Simulation summary

At the DFT (r2SCAN) level, the (1 0 3) face of Bi$_2$Ce$_3$S [Immm, no. 71] shows a surface energy of 0.52 J m-2. At the DFT (r2SCAN) level, the (10-11) face of Ru$_2$Zr [P6$_3$/mmc, no. 194] shows a surface energy of 2.50 J m-2.